With B3LYP-D4/C-PCM with 12 explicit outer waters, we obtain for aqueous [In(C2H7O7P2)(H2O)4]²⁺ (octahedral, singlet, ligand bound by 2 phosphoryl O, protonated at alcohol O and phosphoryl O ×3; ligand, in any protonation state: 1-hydroxyethane-1,1-diphosphonate) an avg. d(In–O_phosphoryl) of 2.167 Å, a mean bond length ⟨In–Ow⟩ of 2.197 Å, a total number of HBs donated to the outer solvating waters of 11 and a number of H-bonds accepted from outer-shell waters of 4.